DFT results

formula, symmetry, system, functional, remark, result
GeSi3, P3m1, "neutral H at an interstitial site (H_i), cell size N_atoms = 48", LDA, doubtful, total magnetic moment per cell 0.002 μ_B; maximum spin magnetic moment on a single atom 0.000 μ_B
WC-type molybdenum phosphide, -, -, rev-vdW-DF2, doubtful: it includes the strain energy of another functional's geometry, formation enthalpy -0.68 eV atom⁻¹
In2Al3Sb5, Cm, "neutral antisite In on the Al sublattice (In_Al) (site 1 of 3), 30 atoms per supercell, pure elements as reference", PBEsol, doubtful: it includes the strain energy of another functional's geometry, E_f -0.01 eV
KNaSe (100), Pnma, film 8.1 angstroms in thickness, r2SCAN, -, ionization energy 3.57 eV